Computed values

| Formula | Space group | Functional | Remark | ΔH_mix from the Fm-3m end members Zr and Al [meV per atom] |
|---|---|---|---|---|
| ZrAl | P4/mmm | EAM (force field) | doubtful: the cell and its end members may not have kept one structure | 63.07 |